Computed values

| Crystal | Space group | Method | Formation energy [eV per atom] |
|---|---|---|---|
| cubic YbHg | Pm3̄m, cubic | r2SCAN | -0.65 |